* Na2Sb2TeSe3 [Pm]: PW91 (remark: doubtful: it includes the strain energy of another functional's geometry) mixing energy relative to NaSbTe$_2$ and NaSbSe$_2$ in the R$\bar{3}$m structure 9.744 meV/atom